According to optB88-vdW//rev-vdW-DF2, cyclo[C(CHCH2)CH(O)CHCHCH]* on Rh(100) (remark: the same calculation in rev-vdW-DF2 missed its lab check) has a reaction energy to form it from the gases CH4, H2O and H2 of 5.76 eV.
At the rev-vdW-DF2 level, SiH3SiH2SiH2 adsorbed on Si-terminated TaSi2(10-12) precovered with 3.9 N(CH3)2 per nm² (1.53 nm² cell) (remark: this method missed its lab check on clean surfaces; the surface itself rearranges; the layer rearranges into a higher form than its reference, and a lower one may exist; an adsorbed state may be short-lived) shows a formation energy ΔEf with respect to gaseous SiH4 and H2 of -0.26 eV and a weakening of adsorption relative to the clean surface (positive if weaker) of 1.37 eV.
At the rev-vdW-DF2 level, CHCHCH adspecies on the Si termination of Mo5Si3(110) (remark: this method missed its lab check) shows a formation energy ΔEf with respect to gaseous CH4 and H2 of 2.89 eV.
At the rev-vdW-DF2 level, Zr(CH3O) adsorbate on the Si-terminated (021) surface of ZrSi2 (axis setting c < a < b) (remark: this method missed its lab check) shows a ΔE_form (ref. Zr(s), CH4(g), H2O(g), H2(g)) of -1.36 eV.
According to rev-vdW-DF2, Zr(C2H5)I3 adsorbate on D0₂₃-type ZrAl3(110), Al termination (remark: this method missed its lab check) has a ΔE_form (ref. Zr(s), CH4(g), HI(g), H2(g)) of -5.10 eV.
At the HISS level, a Ga vacancy near the interface of Al2SiO5 on GaN(0001) (1.5 Å into the GaN from interface 2, the N face, (000-1), of GaN against Al2SiO5, at a site bonded to 4 N, Fermi level at the VBM of GaN, against α-Ga) (remark: one site in one model; a hybrid's energy for a metal is a doubtful reference; not checked against measurements) shows an E_f (q = 0) of 7.19 eV, an E_f (q = -1) of 9.01 eV and an E_f (q = -2) of 11.49 eV.
At the RPBE//rev-vdW-DF2 level, Ir(C2H4)2Cp adsorbed on Ir(211) precovered with 7.7 NH per nm² (1.82 nm² cell) (remark: the same calculation in rev-vdW-DF2 missed its lab check on clean surfaces) shows a formation energy (against Ir(C2H4)2Cp(g)) of 2.63 eV and a weakening of adsorption relative to the clean surface (positive if weaker) of 4.98 eV.
According to RPBE//rev-vdW-DF2, SiH3SiHSiH3/CH3-covered tetragonal WSi2(112) (Si-terminated, 4.8 CH3/nm²) (supercell area of 1.24 nm²) (remark: the same calculation in rev-vdW-DF2 missed its lab check on clean surfaces; the layer rearranges into a higher form than its reference, and a lower one may exist) has a formation energy ΔEf with respect to gaseous SiH4 and H2 of 1.60 eV and a weakening of adsorption relative to the clean surface (positive if weaker) of 1.92 eV.
At the r2SCAN meta-GGA level, interstitial N near the a-HfO2/a-InGaZn4O7 interface (0.6 Å into the amorphous HfO2 from interface 2, bonded to 3 O at charge +5, bonded to 1 Hf + 1 In + 1 O + 1 Zn at charge -1, Fermi level at the VBM of amorphous InGaZn4O7, against N2 molecules) (remark: one site in one model; its depth differs with its charge; not checked against measurements) shows an E_f (q = +2) of 0.57 eV.
At the HSE06 hybrid DFT level, H_i near the Al2O3/InP(001) interface with In termination (0.7 Å into the amorphous Al2O3 from interface 2, the lower cation-terminated (001) face of InP against Al2O3, bonded to 1 O at charge +1, bonded to 1 In at charge -1, Fermi level at the VBM of InP, against H2 molecules) (remark: one site in one model; not checked against measurements) shows an E_f (q = -1) of 1.97 eV.
According to r²SCAN+rVV10//rev-vdW-DF2, NiCl on Ni/Si-terminated NiSi(111) with 5.2 preadsorbed I atoms/nm² (supercell area of 1.16 nm²) (remark: the same calculation in rev-vdW-DF2 missed its lab check on clean surfaces; the layer rearranges into a higher form than its reference, and a lower one may exist) has an E_form (ref. Ni(s), HCl(g), H2(g)) of -1.42 eV and a weakening of adsorption relative to the clean surface (positive if weaker) of 0.63 eV.
At the HISS level, substitutional Ge on an Si site near the amorphous SiO2/amorphous InGaZnO4 interface (5.7 Å into the amorphous SiO2 from interface 2, at a site bonded to 4 O, Fermi level at the VBM of amorphous InGaZnO4, against Ge and Si) (remark: one site in one model; not checked against measurements) shows an E_f (q = 0) of 4.06 eV.